At the LDA level, SrCu2O3 (strontium copper oxide) (Pmmn) (under biaxial strain of +1.6% in the (010) plane) shows a N(E) within ~0.4 eV of E_F of 0.301 states/eV per atom, an elastic strain energy of 3.761 meV atom⁻¹ and a direction-averaged in-plane stress σ_ip (positive for tension) of 2.791 GPa.